Computed values

Task: estimate the r2SCAN meta-GGA result for an O atom (bonded to 2 In and 1 Zn; to 3 In and 1 Zn without the defect; 3.73 Å from the defect) at interstitial H (charge +1; as a hydroxyl; nearest metals Zn at 2.5 Å, In at 2.6 Å, In at 2.6 Å, Zn at 2.7 Å and In at 2.8 Å) in amorphous ternary oxide containing indium and zinc in a mole ratio of 2 to 1 (remark: not checked against measurements; a learned potential made the glass; without the cell's charged background, about 0.2 eV higher per unit of positive charge; with the core hole its sign may differ).
Answer: ΔEB(O 1s, initial state) with respect to the pristine-film O average -0.30 eV and ΔEB(O 1s, initial state) with respect to the same site in the defect-free cell -0.13 eV

Q: What does harmonic transition-state theory on r2SCAN+rVV10//rev-vdW-DF2 give for the reaction Al(iPr-amd)(C2H5)* → Al(C2H5)* + iPr-amd* on Al/Cu-terminated η2-CuAl(001) (axes b < c < a) (iPr-amd: N,N'-diisopropylacetamidinate) (remark: the same calculation in rev-vdW-DF2 missed its lab check on barriers; a much lower path may exist)?
A: The log10 of the forward rate constant in s⁻¹ at 200 °C is 0.0, the log10 of the forward rate constant in s⁻¹ at 300 °C is 2.6, the log10 of the forward rate constant in s⁻¹ at 400 °C is 4.4 and the log10 of the backward rate constant in site⁻¹ s⁻¹ at 300 °C and unit coverages is 5.1.

Q: What does r2SCAN+rVV10 give for the etch step CCl4(g) → CCl3 (on 3 Ni) + Cl (on 3 Ni), where the CCl3 is held only through its Cl, with no bond from its C to the surface (CCl4 breaking its C-Cl bond) on clean Ni(111) (in-plane supercell area: 0.83 nm2) (remark: not checked against measurements; a far lower form of the product probably exists)?
A: The E(product) − E(separated reactants) is -2.61 eV.

Q: What does rev-vdW-DF2 give for TiF4 adsorbed on Al-terminated γ-TiAl(110) precovered with 6.6 C2H5 per nm² (periodic surface cell of 1.37 square nanometres) (remark: the surface itself rearranges; the layer rearranges into a higher form than its reference, and a lower one may exist; may include a further rebuilding of the surface)?
A: The closest Ti(ads)–Al(surf) contact is 2.74 Å, the minimum Ti-Ti bond length between adsorbate and surface is 2.98 Å, the closest F(ads)–Al(surf) contact is 1.81 Å and the longest Ti-F bond length in the adsorbate is 2.10 Å.

Task: estimate the HSE06 on r2SCAN geometries result for an In atom (bonded to 6 O; 2.71 Å from the defect) at interstitial H (charge -1; as a hydroxyl; nearest metals Ga at 2.5 Å, In at 2.7 Å, Ga at 2.8 Å, Ga at 3.0 Å and In at 3.1 Å) in amorphous ternary oxide containing indium and gallium in a mole ratio of 1 to 2 (remark: such values missed their lab check, which had only other elements; a learned potential made the glass; metals trap two of the electrons, and in HSE06 such forms are almost never as stable as charge +1).
Answer: QCC C_Q for In-115 -118 MHz

Q: What does r2SCAN + Landauer transport give for Mn in bcc Mo (at the Σ13 (431)[-111] STGB) (substitutional at Mo site, 3.95 solute atoms/nm²) (remark: this method missed its lab check on pure metals' clean boundaries; what a magnetic solute adds depends strongly on the functional; the functionals differ on the solute's moment; may not be converged)?
A: The AR_↑ is 1.80 fΩ m² and the spin-down specific resistance is 1.83 fΩ m².

Task: estimate the HSE06 on r2SCAN geometries result for a metal with a share of the trapped electrons at an O vacancy holding one H (charge -1; with two electrons trapped on metals) in amorphous In-Ga-Zn oxide (In:Ga:Zn = 5:1:6) (remark: such values missed their lab check; a learned potential made the glass; most sites may ionize in a larger cell; most sites are probably less stable than at charge +1).
Answer: average absolute value of e²qQ/h (C_Q) for ⁶⁷Zn at 11 such sites occupied by zinc 18.7 MHz, smallest magnitude of C_Q = e²qQ/h for ⁶⁷Zn among 11 sites where the species is Zn 7.8 MHz, largest absolute ⁶⁷Zn quadrupole coupling constant C_Q among 11 sites occupied by Zn 34.6 MHz, variability (1 SD) in the magnitude of the ⁶⁷Zn QCC (C_Q) across 11 Zn-occupied sites 9.1 MHz, mean absolute ⁷¹Ga NQCC (C_Q) across 5 sites where that atom is Ga 28.0 MHz and smallest absolute ⁷¹Ga NQCC (C_Q) across 5 sites where that atom is Ga 11.7 MHz

Task: estimate the ωB97M-V//ωB97X-D3(BJ) result for the gas-phase dissociative ionization e⁻ + TeH(NEt2) → Te(NEt2) + H⁺ + 2 e⁻ (remark: not checked against measurements).
Answer: thermochemical onset at 0 K 15.94 eV

Q: What does PBEsol on HSE06 geometries give for a Si dangling bond (backed by three Si, a model of the Pb1 centre) with P in place of the Si (charge 0; 0.9 Å into the Si from the interface; nearest its centre are P at 0.0 Å, Si at 2.2 Å and Si at 2.3 Å) in a stack of Si4O5N2 on Si(001) (remark: atoms' shifts narrowly missed their lab check; one small model of the interface)?
A: The defect-induced initial-state ΔEB(O 1s) for one atom at a distance of 3.4 Å from the defect center is 0.05 eV, the defect-induced initial-state ΔEB(O 1s) for one atom at a distance of 3.5 Å from the defect center is -0.04 eV, the defect-induced initial-state ΔEB(Si 2p) for one atom at a distance of 3.6 Å from the defect center is -0.08 eV, the defect-induced initial-state ΔEB(Si 2p) for one atom at a distance of 3.7 Å from the defect center is -0.05 eV, the defect-induced initial-state ΔEB(N 1s) for one atom at a distance of 3.7 Å from the defect center is -0.05 eV and the defect-induced Si 2p XPS binding energy shift in the initial-state approximation for the one atom of the lower-valued of 2 types located 3.8 Å from the center of the defect is -0.02 eV.

Task: estimate the DFT (PBEsol) result for the Sb impurity on the (100) surface of Cu (space group Fm-3m, #225) (surface: vicinal (9 -1 1), unreconstructed, step direction: [011], terrace width: 11.4 Å, line density: 1 Sb per 7.6 Å of step, site: terrace center, top layer, substituting Cu) (remark: converged only to about 0.04 eV).
Answer: work function change relative to the clean surface 0.01 eV

Task: estimate the harmonic transition-state theory on optB88-vdW//rev-vdW-DF2 result for the splitting of surface-bound Ta(CH3)2(NH3)Cl2 into surface-bound Ta(CH3)(NH3)Cl2 and CH3 on the nitrogen-terminated (10-11) face of the epsilon phase of TaN (remark: the same calculation in rev-vdW-DF2 missed its lab check on barriers).
Answer: log10 of the backward rate constant in site⁻¹ s⁻¹ at 300 °C and unit coverages 0.5

Q: What does rev-vdW-DF2 give for the band of the Mo-Cl stretch of Cl bonded to Mo (mixed with the Mo-O stretch of OH bonded to Mo and Si; 2 modes per cell) at the reacting site before the step O-H* + O-MoCl4* → (O)2MoCl3* + HCl (earlier: MoCl5 binds at O-H and loses Cl as HCl) on a-SiO2 (4.1 OH/nm²) (slab model with a cell area of 1.5 nm²) (remark: such values missed their lab check in r2SCAN+rVV10; one small patch, and a learned potential made the glass; less sure, as it couples to atoms that were held)?
A: The mean harmonic wavenumber weighted by IR intensity is 414 cm⁻¹.